DFT results

Si2GeSn [P2/m] was studied in r2SCAN meta-GGA, where its mean Ge–neighbor distance (4 nearest neighbors) equals 2.495 Å.

Within r2SCAN meta-GGA, the (1 0 0) surface plane of intermetallic AuAgIn [P4/nmm] (8.9 Å thick) (remark: doubtful) is found to have a DOS near E$_{F}$ (about ±0.2 eV) of 0.294 states/eV per atom.

In$_{2}$Ga$_{2}$P$_{3}$As [Cm] was studied in r2SCAN meta-GGA, where its V/N equals 24 Å³ per atom.

Within GGA-PBEsol, intermetallic ZrIr$_{2}$Co [C2/m] is found to have a DOS near E$_{F}$ (about ±0.4 eV) of 0.983 states/eV per atom, a shear modulus (VRH average) of 139.9 GPa, a polycrystalline Young's modulus (Hill) of 357.3 GPa, a Hill-averaged Poisson ratio of 0.277, a polycrystalline P-wave velocity of 5.416 km/s and an aggregate shear-wave velocity V$_{S}$ of 3.009 km/s.

Within r2SCAN meta-GGA, a neutral lanthanum monovacancy in LaCr$_{2}$Si$_{2}$C [P4/mmm] (24-atom simulation cell) (remark: doubtful) is found to have a highest spin magnetic moment among all atomic sites of 1.588 μB.

A neutral mercury monovacancy (site 2 of 2) in magnesium cadmium mercury sulfide MgCd$_{2}$Hg$_{2}$S$_{5}$ [Imm2] (30-atom simulation cell) was studied in GGA-PBEsol (remark: doubtful), where its cell spin magnetic moment equals 0.114 μB and its highest spin magnetic moment among all atomic sites equals 0.020 μB.

Within HSE06 hybrid DFT, the (1 1 0) surface plane of intermetallic FeCoNi$_{4}$ [Pmm2] (8.0 Å thick) is found to have a DOS near E$_{F}$ (about ±0.2 eV) of 0.276 states/eV per atom, a spin polarisation in the vicinity of the Fermi level of -7.53 % and a highest spin magnetic moment among all atomic sites of 3.318 μB.

Within r²SCAN+SOC, the (10-10) surface plane of yttrium aluminum antimonide Y$_{6}$AlSb$_{2}$ [P-62m] (21.2 Å thick) (remark: doubtful: it includes the strain energy of another functional's geometry) is found to have a γ$_{surf}$ of 0.9 J m-2.